HSE06 ΔSCF on r²SCAN+rVV10 geometries run on dehydrated amorphous SiO2 with strained, exposed Si sites and 1.4 free OH/nm², C atom (in C6H16HfN2; bonded to 3 H and N; C-N 1.44 Å) of reacted Hf(NEtMe)4 (split into C6H16HfN2 (on O and Si) and 2 × C3H8N (on Si)), adsorbed at an areal density of 0.69/nm² (remark: its lab check passed, but had no case like this; one small patch, and a learned potential made the glass; the surface is metastable, as it has a lower form; other products may be lower) finished: C 1s XPS binding energy referred to the vacuum level of the surface before adsorption and calibrated to a single measured peak = 291.32 eV
r²SCAN ΔSCF on r²SCAN+rVV10 geometries run on clean Ir(111), C atom (bonded to 3 H and N; one of 2 alike) of intact adsorbed SiMe3(NMe2), adsorbed at an areal density of 0.98/nm² (remark: its lab check passed, but had no case like this) finished: BE(C 1s) relative to the Fermi edge with single-line experimental calibration = 285.10 eV
PBEsol ΔSCF on r²SCAN+rVV10 geometries run on bare a-InGaZnO4 surface, C atom (bonded to 3 H and N; one of 6 alike) of intact adsorbed SiH(NMe2)3, adsorbed at an areal density of 0.86/nm² (remark: its lab check passed, but had no case like this; one small patch, and a learned potential made the glass; at best metastable, as a reacted form is lower; a bond of the surface opens) finished: C 1s XPS binding energy referred to the vacuum level of the surface before adsorption and calibrated to a single measured peak = 291.28 eV
HSE06 ΔSCF on r²SCAN+rVV10 geometries run on clean α-Al2O3(0001) slab, C atom (in C2H7OSi; bonded to 3 H and Si; one of 2 alike) of reacted SiMe3(OH) (split into C2H7OSi (on Al and O) and CH3 (on Al)), adsorbed at an areal density of 0.73/nm² (remark: its lab check passed, but had no case like this; other products may be lower) finished: C 1s XPS binding energy referred to the vacuum level of the surface before adsorption and calibrated to a single measured peak = 289.51 eV
r²SCAN ΔSCF on r²SCAN+rVV10 geometries run on monoclinic HfO2(-111) fluorinated to 18.3 F atoms/nm², C atom (bonded to 3 H and Si; one of 3 alike) of intact adsorbed SiMe3(NMe2), adsorbed at an areal density of 0.76/nm² (remark: its lab check passed, but had no case like this; the surface is metastable, as it has a lower form; a bond of the surface opens) finished: C 1s XPS binding energy referred to the vacuum level of the surface before adsorption and calibrated to a single measured peak = 291.29 eV
RPBE ΔSCF on r²SCAN+rVV10 geometries run on clean Ru(0001), C atom (in C6H6N; bonded to H and 2 C, and to Ru of the surface; C-C 1.43 to 1.44 Å, C-surface Ru 2.49 Å; one of 2 alike) of the adsorbed product of the step aniline → NHPh* + H* (aniline dissociates at a bond to H), adsorbed at an areal density of 0.99/nm² (remark: its lab check passed, but had no case like this; the product may have lower forms) finished: BE(C 1s) relative to the Fermi edge with single-line experimental calibration = 284.51 eV
r²SCAN ΔSCF on r²SCAN+rVV10 geometries run on clean W(110), C atom (in C2H6N; bonded to 3 H and N; one of 4 alike) of reacted Sn(NMe2)4 (split into C4H12N2Sn (on W) and 2 × C2H6N (on W)), adsorbed at an areal density of 0.88/nm² (remark: its lab check passed, but had no case like this; other products may be lower) finished: BE(C 1s) relative to the Fermi edge with single-line experimental calibration = 285.40 eV
r²SCAN ΔSCF on r²SCAN+rVV10 geometries run on Cl/Si(100)-(2×1) (1 ML, one Cl per dimer atom), C atom (in C2H5; bonded to 2 H and C, and to Si of the surface) of reacted AlEt3 (split into C4H10AlCl (with Cl from the slab, with no bond to the surface) and C2H5 (on Si)), adsorbed at an areal density of 0.85/nm² (remark: its lab check passed, but had no case like this; other products may be lower) finished: C 1s XPS binding energy referred to the vacuum level of the surface before adsorption and calibrated to a single measured peak = 288.97 eV
PBEsol ΔSCF on r²SCAN+rVV10 geometries run on clean Mo(110), C atom (bonded to O and Ru, and to 3 Mo of the surface; one of 3 alike) of intact adsorbed tricarbonyl(2,3-dimethylbutadiene)ruthenium, adsorbed at an areal density of 0.89/nm² (remark: its lab check passed, but had no case like this; at best metastable, as a reacted form is lower) finished: BE(C 1s) relative to the Fermi edge with single-line experimental calibration = 284.98 eV
PBEsol ΔSCF on r²SCAN+rVV10 geometries run on bare CoSi2(111), ending in a Si-Co-Si trilayer, C atom (bonded to O and 2 C, and to Co of the surface) of intact adsorbed acetylacetone (enol), coverage 0.91 per nm² (remark: its lab check passed, but had no case like this) finished: BE(C 1s) relative to the Fermi edge with single-line experimental calibration = 285.53 eV
HSE06 ΔSCF on r²SCAN+rVV10 geometries run on gaseous (N,N'-diisopropylacetamidinato)copper dimer ([Cu(iPr-amd)]2), C atom (bonded to H, N and 2 C; one of 4 alike), isolated molecule (remark: its lab check passed, but lacked some of these elements) finished: vacuum-referenced C 1s core-level binding energy calibrated against one experimental peak = 290.86 eV, C 1s binding energy shift relative to C bonded to 4 H in gas-phase CH4 = 0.02 eV
RPBE ΔSCF on r²SCAN+rVV10 geometries run on gaseous tetraethylgermane (GeEt4), C atom (bonded to 2 H, C and Ge; one of 4 alike), isolated, in vacuum finished: vacuum-referenced C 1s core-level binding energy calibrated against one experimental peak = 289.59 eV, C 1s binding energy shift relative to C bonded to 4 H in gas-phase CH4 = -1.25 eV
PBEsol ΔSCF on r²SCAN+rVV10 geometries run on bare RuAl(110), C atom (in C6H15NSi; bonded to H, N and 2 C; one of 2 alike) of reacted SiH3(NiPr2) (split into C6H15NSi (on Al and Ru) and 2 × H (on Ru)), coverage 1.00 per nm² (remark: its lab check passed, but had no case like this; other products may be lower) finished: BE(C 1s) relative to the Fermi edge with single-line experimental calibration = 285.62 eV
PBEsol ΔSCF on r²SCAN+rVV10 geometries run on clean (-111)-oriented monoclinic ZrO2 surface, C atom (bonded to H and 2 O, and to O of the surface) of intact adsorbed HCOOH, adsorbed at an areal density of 0.75/nm² (remark: its lab check passed, but had no case like this; at best metastable, as a reacted form is lower) finished: C 1s XPS binding energy referred to the vacuum level of the surface before adsorption and calibrated to a single measured peak = 294.33 eV
PBEsol ΔSCF on r²SCAN+rVV10 geometries run on bare Rh(111), C atom (bonded to 2 H, O and C) of intact adsorbed EtOH, coverage 1.01 per nm² finished: BE(C 1s) relative to the Fermi edge with single-line experimental calibration = 286.03 eV
RPBE ΔSCF on r²SCAN+rVV10 geometries run on clean NiSi(010) slab (Miller indices referred to the Pnma cell with b shortest), C atom (bonded to O and Co, and to Ni of the surface) of intact adsorbed CoCp(CO)2, adsorbed at an areal density of 0.89/nm² (remark: its lab check passed, but had no case like this; the thin slab distorts; the surface is metastable, as it has a lower form; partly dissociated, with a bond stretched by over 18%; a bond of the surface opens) finished: BE(C 1s) relative to the Fermi edge with single-line experimental calibration = 285.72 eV